{"formula": "gas-phase dissociative ionization e⁻ + GaMeBr2 → GaBr2 + CH3⁺ + 2 e⁻", "xc": "CCSD(T)//ωB97X-D3(BJ)", "remark": "not checked against measurements", "thermochemical threshold energy at 0 K [eV]": 12.96}
{"formula": "gas-phase dissociative electron attachment e⁻ + LaMe2(OH) → LaMe2 + OH⁻", "xc": "r²SCAN-D4//ωB97X-D3(BJ)", "remark": "not checked against measurements", "thermochemical threshold energy at 0 K [eV]": 3.51}
{"formula": "gas-phase dissociative electron attachment e⁻ + SH(NEt2) → S(NEt2) + H⁻", "xc": "B2GP-PLYP-D3(BJ)//ωB97X-D3(BJ)", "remark": "not checked against measurements", "thermochemical threshold energy at 0 K [eV]": 2.26}
{"formula": "TiF⁻ + H dissociation channel of electron attachment to an isolated TiHF molecule", "xc": "r²SCAN-D4//ωB97X-D3(BJ)", "remark": "not checked against measurements", "thermochemical threshold energy at 0 K [eV]": 2.02}
{"formula": "the gas-phase ion-pair formation e⁻ + IrCp(NMe3) → Ir(NMe3)⁺ (rearranged) + Cp⁻ + e⁻", "xc": "PBE0-D3(BJ)//ωB97X-D3(BJ)", "remark": "not checked against measurements", "thermochemical threshold energy at 0 K [eV]": 7.58}
{"formula": "gas-phase ion-pair dissociation e⁻ + ZnH(SH) → Zn(SH)⁺ + H⁻ + e⁻", "xc": "r²SCAN-D4//ωB97X-D3(BJ)", "remark": "not checked against measurements", "thermochemical threshold energy at 0 K [eV]": 10.94}
{"formula": "gas-phase dissociative electron attachment e⁻ + SeH(tBu) → SeH⁻ + tBu", "xc": "r²SCAN-D4//ωB97X-D3(BJ)", "remark": "not checked against measurements", "thermochemical threshold energy at 0 K [eV]": 0.17}
{"formula": "dissociative (e,2e) reaction of gas-phase CH leading to H⁺ and atomic C", "xc": "ωB97M-V//ωB97X-D3(BJ)", "remark": "not checked against measurements", "thermochemical threshold energy at 0 K [eV]": 16.91}
{"formula": "the gas-phase dissociative electron attachment e⁻ + TeO2Br2 → TeOBr2⁻ + O", "xc": "ωB97M-V//ωB97X-D3(BJ)", "remark": "not checked against measurements", "thermochemical threshold energy at 0 K [eV]": -0.91}
{"formula": "gas-phase dissociative ionization e⁻ + MoCl3(NEt2) → MoCl3 + NEt2⁺ (rearranged) + 2 e⁻", "xc": "B2GP-PLYP-D3(BJ)//ωB97X-D3(BJ)", "remark": "not checked against measurements", "thermochemical threshold energy at 0 K [eV]": 8.24}
{"formula": "gas-phase dissociative ionization e⁻ + C6F14 → n-C3F7⁺ + n-C3F7 + 2 e⁻", "case": "parent molecule: perfluorohexane", "xc": "ωB97M-V//ωB97X-D3(BJ)", "thermochemical threshold energy at 0 K [eV]": 12.69}
{"formula": "dissociative electron attachment to gas-phase NH2I yielding H⁻ and NHI", "xc": "PBE0-D3(BJ)//ωB97X-D3(BJ)", "remark": "not checked against measurements", "thermochemical threshold energy at 0 K [eV]": 3.30}